Computed values

Hf6ZnAs2 (P-62m) / DFT-r2SCAN / V_zz(Zn): -5.38 ×10²¹ V/m² / asymmetry parameter of the electric field gradient at Zn: 0.00 / Zn quadrupolar coupling constant C_Q (absolute value): 15.9 MHz / maximum zinc nuclear quadrupole resonance (NQR) frequency: 4.76 MHz / V_zz(As): 0.77 ×10²¹ V/m² / asymmetry parameter of the electric field gradient at As: 0.00
orthorhombic thallium plutonium sulfide TlPu2S6 (Immm, orthorhombic) / DFT-r2SCAN / heat of formation: -1.36 eV atom⁻¹